According to ωB97M-V//r2SCAN+rVV10, an inhibitor layer of butanoic acid (bound by nPrCOOH + OH* → C4H7O2* + H2O) on methylated a-SiO$_2$ slab modeling SiOCH, bearing 2.8 Si-CH$_3$ groups and 1.4 OH groups per nm² (1.45 nm² of surface per supercell) (remark: r2SCAN+rVV10 missed its lab check on layers' densities and losses; another form might fill its gaps; one patch of a glass that a learned potential made; the slab may have a lower form) has a coverage at saturation, defined by site exhaustion or by further molecules gaining over 0.6 eV less than the first of 0.7 molecules per nm².